Computed values

r²SCAN gives NbHfB2 (Amm2) a formation energy from the elements of -0.83 eV/atom.
r²SCAN-L predicts that InNiCuMg (F-43m) has a formation energy from the elements of -0.14 eV/atom.
vdW-DF3-opt1 predicts that Sn2GeS6 (P-3m1) has a formation energy from the elements of -0.44 eV/atom.
r²SCAN predicts that ZnRh7 (Fm-3m) has a formation energy from the elements of -0.10 eV/atom.
rMS-RPBEl gives Au4W (I4/mmm) (remark: doubtful: it includes the strain energy of another functional's geometry) a formation energy from the elements of 0.15 eV/atom.
rVV10 gives Bi4SeS2 (R-3m) a formation energy from the elements of -0.31 eV/atom.
r²SCAN+rVV10 gives MnRh2Cd4 (P4/mmm) a formation energy from the elements of -0.07 eV/atom.
Experiment gives BaWO4 (I41/a) a formation enthalpy of -1703 kJ/mol, or -2.942 eV/atom (298 K). r²SCAN gives scheelite-type BaWO4 (I41/a) a formation energy from the elements of -2.88 eV/atom.